DFT results

alpha-Al2O3 [R-3c], Rh on Al's site, charge -2, spin 1, about C3 symmetry, nucleus: O with 4 Al at 1.80 to 2.08 Å, 4.25 Å from the atom with the most spin, mean of 3 alike | r²SCAN on HSE06 geometries (remark: in a test radical the isotropic part was over 25% off the all-electron value) | ¹⁷O isotropic hyperfine coupling constant: -2.17 MHz | ¹⁷O anisotropic HFCC A_aniso (A∥ = A_iso + 2A_aniso): -0.29 MHz
monoclinic zirconia [P2_1/c, no. 14], Hf_Zr-Ga_Zr, charge 0, spin 1/2, about C1 symmetry, nucleus: O with 3 Zr at 2.03 to 2.18 Å, 2.93 Å from the atom with the most spin | r²SCAN on HSE06 geometries (remark: a lower, rearranged state exists; in a test radical the isotropic part was over 25% off the all-electron value) | ¹⁷O isotropic hyperfine coupling constant: -5.79 MHz | ¹⁷O anisotropic HFCC A_aniso (A∥ = A_iso + 2A_aniso): -5.85 MHz
wurtzite zinc oxide [P6_3mc, no. 186], S_O-Cu_Zn, charge +2, spin 1/2, about C1 symmetry, nucleus: O with 1 S at 1.65 Å and 2 Zn at 2.06 to 2.07 Å, 2.7 Å from the atom with the most spin | PBEsol on HSE06 geometries | ¹⁷O isotropic hyperfine coupling constant: -1.21 MHz | ¹⁷O anisotropic HFCC A_aniso (A∥ = A_iso + 2A_aniso): -7.85 MHz | electric quadrupole interaction constant eQV_zz/h of O-17: -10.8 MHz | spin density integrated over the atom's Voronoi cell: 0.044 electrons
m-hafnium oxide, Nb_Hf-In_Hf, charge -1, spin 1/2, about C1 symmetry, nucleus: O with 1 Nb at 1.94 Å, 1 Hf at 2.10 Å and 1 In at 2.13 Å, 1.94 Å from the atom with the most spin | r²SCAN on HSE06 geometries (remark: in a test radical the isotropic part was over 25% off the all-electron value) | ¹⁷O isotropic hyperfine coupling constant: 1.36 MHz | ¹⁷O anisotropic HFCC A_aniso (A∥ = A_iso + 2A_aniso): -4.04 MHz
ordered Hf0.5Zr0.5O2 [Pc, no. 7], Vac_O-Ga_Hf, polar orthorhombic phase, Hf and Zr in alternate (001) planes, charge +2, spin 1/2, on the O site with 2 Hf and 1 Zr at a mean 2.11 Å, about C1 symmetry, nucleus: O with 1 Ga at 2.01 Å, 1 Zr at 2.32 Å and 1 Hf at 2.41 Å, with the most spin | DFT-HSE06 | ¹⁷O isotropic hyperfine coupling constant: -53.4 MHz | ¹⁷O anisotropic HFCC A_aniso (A∥ = A_iso + 2A_aniso): -129 MHz | electric quadrupole interaction constant eQV_zz/h of O-17: -13.6 MHz | asymmetry parameter η: 0.30 | spin density integrated over the atom's Voronoi cell: 0.864 electrons | l = 0 projected spin population in the atom's PAW sphere: 0.013 electrons
α-quartz silica [P3_221, no. 154], point defect Os_Si, charge -1, spin 3/2, about C2 symmetry, nucleus: O with 2 Si at 1.61 Å, 4.44 Å from the atom with the most spin, mean of 2 alike | r²SCAN on HSE06 geometries (remark: in a test radical the isotropic part was over 25% off the all-electron value) | ¹⁷O isotropic hyperfine coupling constant: -0.39 MHz | ¹⁷O anisotropic HFCC A_aniso (A∥ = A_iso + 2A_aniso): -0.16 MHz
β-gallium oxide, Mg_Ga-In_Ga, charge 0, spin 1/2, on the Ga site with 6 O at a mean 2.00 Å and the Ga site with 6 O at a mean 2.00 Å, about C1 symmetry, nucleus: O with 3 Ga at 1.84 to 1.96 Å, 3.05 Å from the atom with the most spin | DFT-HSE06 | ¹⁷O isotropic hyperfine coupling constant: -3.72 MHz | ¹⁷O anisotropic HFCC A_aniso (A∥ = A_iso + 2A_aniso): -3.78 MHz | electric quadrupole interaction constant eQV_zz/h of O-17: 4.75 MHz | asymmetry parameter η: 0.46 | spin density integrated over the atom's Voronoi cell: 0.019 electrons | l = 0 projected spin population in the atom's PAW sphere: 0.001 electrons
hafnium silicate (HfSiO4) [I4_1/amd, no. 141], Si_Hf-Si_Hf, charge +3, spin 3/2, about C1 symmetry, nucleus: O with 1 Si at 1.70 Å and 1 Hf at 2.36 Å, with the most spin | r²SCAN on HSE06 geometries (remark: in a test radical the isotropic part was over 25% off the all-electron value) | ¹⁷O isotropic hyperfine coupling constant: -30.5 MHz | ¹⁷O anisotropic HFCC A_aniso (A∥ = A_iso + 2A_aniso): -40.5 MHz
rutile titanium dioxide, H_i-Al_Ti, charge +1, spin 1/2, about C1 symmetry, nucleus: O with 3 Ti at 1.90 to 2.12 Å, 2.73 Å from the atom with the most spin | r²SCAN on HSE06 geometries (remark: in a test radical the isotropic part was over 25% off the all-electron value) | ¹⁷O isotropic hyperfine coupling constant: -7.22 MHz | ¹⁷O anisotropic HFCC A_aniso (A∥ = A_iso + 2A_aniso): -6.24 MHz
magnesium oxide (MgO) [Fm-3m, no. 225], Sc_Mg-Ga_Mg, charge +1, spin 1/2, about C2v symmetry, nucleus: O with 1 Ga at 2.02 Å and 5 Mg at 2.11 to 2.15 Å, 2.02 Å from the atom with the most spin, mean of 2 alike | DFT-HSE06 (remark: this charge is never the stable one) | ¹⁷O isotropic hyperfine coupling constant: -87.4 MHz | ¹⁷O anisotropic HFCC A_aniso (A∥ = A_iso + 2A_aniso): -8.63 MHz | electric quadrupole interaction constant eQV_zz/h of O-17: -1.95 MHz | asymmetry parameter η: 0.06 | spin density integrated over the atom's Voronoi cell: 0.057 electrons | l = 0 projected spin population in the atom's PAW sphere: 0.010 electrons
rutile germanium dioxide, point defect Os_Ge, charge 0, spin 1, about D2h symmetry, nucleus: O with 3 Ge at 1.88 to 1.91 Å, 3.93 Å from the atom with the most spin, mean of 8 alike | r²SCAN on HSE06 geometries (remark: in a test radical the isotropic part was over 25% off the all-electron value) | ¹⁷O isotropic hyperfine coupling constant: -1.53 MHz | ¹⁷O anisotropic HFCC A_aniso (A∥ = A_iso + 2A_aniso): -0.40 MHz
hexagonal lanthanum oxide, Y_La-Y_La, charge +1, spin 1/2, about Cs symmetry, nucleus: O with 2 Y at 2.28 Å, 1 O at 2.36 Å and 2 La at 2.50 to 2.74 Å, 2.36 Å from the atom with the most spin | DFT-HSE06 | ¹⁷O isotropic hyperfine coupling constant: -53.2 MHz | ¹⁷O anisotropic HFCC A_aniso (A∥ = A_iso + 2A_aniso): -59.0 MHz | electric quadrupole interaction constant eQV_zz/h of O-17: -6.63 MHz | asymmetry parameter η: 0.07 | spin density integrated over the atom's Voronoi cell: 0.372 electrons | l = 0 projected spin population in the atom's PAW sphere: 0.009 electrons